DFT results

Calculations on Mg4SeTe3 (P3m1) (+1.5% biaxial strain in the (0001) plane) with vdW-DF-cx yield an E_strain of 2.702 meV/atom and a mean in-plane stress σ_∥ (positive = tensile) of 0.873 GPa.
With PET-OMat-S (machine-learned potential), we obtain for 6H-SiC (P63mc) (+1.5% uniaxial strain along [0001]) an E_strain of 3.618 meV/atom and a σ (uniaxial, tension positive) of 7.417 GPa.
Calculations on 4H-zinc sulfide (P63mc, hexagonal) ((10-10) biaxial strain, ε = -0.8%) with Stillinger-Weber (force field) yield an E_strain of 0.810 meV/atom and a mean in-plane stress σ_∥ (positive = tensile) of -0.846 GPa.
With DFT (PBEsol), we obtain for MnFeTi4O8 (F-43m, cubic) (under biaxial strain of +2% in the (001) plane, other dimensions fixed) (remark: doubtful) an E_strain of 9.646 meV/atom.
Calculations on HgMgSeTe (R3m, rhombohedral) (+6.75% shear, axes [11-20] and [0001]) with DFT-LDA yield an E_strain of 4.145 meV/atom and a shear stress component of 0.664 GPa.
Calculations on t-selenium ((0001) biaxial strain, ε = +2.4%) with PET-MAD-S 1.6+D3(BJ) (machine-learned potential) (remark: doubtful: it relaxed to a cell whose proportions differ from the given one's by over 8%) yield an E_strain of 1.398 meV/atom and a mean in-plane stress σ_∥ (positive = tensile) of 0.319 GPa.
Calculations on GeSn3S5Se3 (Pm, monoclinic) ((001) biaxial strain, ε = +0.8%) with PET-MAD-S 1.6+D3(BJ) (machine-learned potential) yield an E_strain of 1.420 meV/atom and a mean in-plane stress σ_∥ (positive = tensile) of 1.208 GPa.
With PET-MAD-S 1.6 (machine-learned potential), we obtain for Nb4CN3 (P-3m1, trigonal) ((11-20) biaxial strain, ε = -2.4%) an E_strain of 23.12 meV/atom and a mean in-plane stress σ_∥ (positive = tensile) of -14.51 GPa.
With DFT (PBEsol), we obtain for Ga6P2As3Sb (Cm) (+4.5% shear strain between [100] and [010]) an E_strain of 5.216 meV/atom and a shear stress component of 1.630 GPa.
Calculations on rock-salt magnesium oxide (under uniaxial strain of -0.75% in the [110] direction) with CHGNet 0.3.0 (machine-learned potential) yield an E_strain of 0.333 meV/atom and a σ (uniaxial, tension positive) of -1.475 GPa.
Calculations on Sr2HfTiO6 (Amm2, orthorhombic) (under biaxial strain of -2.4% in the (010) plane, other dimensions fixed) with SevenNet-0 (machine-learned potential) yield an E_strain of 16.89 meV/atom and a mean in-plane stress σ_∥ (positive = tensile) of -9.008 GPa.
Calculations on GeSiO4 (Cmmm) (-0.75% uniaxial strain along [100]) with DFT (PBEsol) yield an E_strain of 0.866 meV/atom and a σ (uniaxial, tension positive) of -3.792 GPa.